1. gas-phase ion-pair dissociation e⁻ + CoBr2 → CoBr⁺ + Br⁻ + e⁻: PBE0-D3(BJ)//ωB97X-D3(BJ) (remark: not checked against measurements) minimum energy thermochemically required for the reaction at 0 K 8.84 eV
2. gas-phase ion-pair dissociation e⁻ + GeHBr3 → GeHBr2⁺ + Br⁻ + e⁻: ωB97M-V//ωB97X-D3(BJ) (remark: not checked against measurements) minimum energy thermochemically required for the reaction at 0 K 7.90 eV
3. gas-phase ion-pair formation e⁻ + MoCpMe(CO)3 → MoCp(CO)3⁺ + CH3⁻ + e⁻: PBE0-D3(BJ)//ωB97X-D3(BJ) (remark: not checked against measurements) minimum energy thermochemically required for the reaction at 0 K 9.29 eV
4. reaction POCl2(g) + e⁻ → PCl2⁻(g) + O(g): B2GP-PLYP-D3(BJ)//ωB97X-D3(BJ) (remark: not checked against measurements) minimum energy thermochemically required for the reaction at 0 K 3.25 eV
5. gas-phase dissociative electron attachment e⁻ + TiCl3(NHtBu) → TiCl3⁻ + NHtBu: r2SCAN-D4//ωB97X-D3(BJ) (remark: not checked against measurements) minimum energy thermochemically required for the reaction at 0 K 1.59 eV
6. the gas-phase dissociative electron attachment e⁻ + SiEt(NMe2) → Si(NMe2)⁻ + C2H5: r2SCAN-D4//ωB97X-D3(BJ) (remark: not checked against measurements; a ground state's spin is unsure) minimum energy thermochemically required for the reaction at 0 K 2.29 eV
7. gas-phase dissociative ionization e⁻ + GaMe(NH2)2 → GaMe(NH2) + NH2⁺ + 2 e⁻: ωB97M-V//ωB97X-D3(BJ) (remark: not checked against measurements) minimum energy thermochemically required for the reaction at 0 K 14.99 eV
8. dissociative electron ionisation of an isolated MoO2Cl(NH2) molecule giving neutral MoO2(NH2), Cl⁺ and 2 outgoing electrons: CCSD(T)//ωB97X-D3(BJ) (remark: not checked against measurements; some of this molecule's thresholds have a large triples correction) minimum energy thermochemically required for the reaction at 0 K 17.17 eV
9. the gas-phase dissociative electron attachment e⁻ + W(CO)2(PH3) → W(CO)2⁻ + PH3: CCSD(T)//ωB97X-D3(BJ) (remark: not checked against measurements; some of this molecule's thresholds have a large triples correction) minimum energy thermochemically required for the reaction at 0 K 0.29 eV
10. the gas-phase dissociative electron attachment e⁻ + IrMeCl3 → IrMeCl2⁻ + Cl: ωB97M-V//ωB97X-D3(BJ) (remark: not checked against measurements) minimum energy thermochemically required for the reaction at 0 K -0.49 eV
11. the gas-phase dissociative ionization e⁻ + GeHFCl2 → GeHFCl⁺ + Cl + 2 e⁻: ωB97M-V//ωB97X-D3(BJ) (remark: not checked against measurements) minimum energy thermochemically required for the reaction at 0 K 12.52 eV
12. gas-phase dissociative ionization e⁻ + SnCl3(SMe) → SnCl3 + SMe⁺ + 2 e⁻: ωB97M-V//ωB97X-D3(BJ) (remark: not checked against measurements) minimum energy thermochemically required for the reaction at 0 K 11.93 eV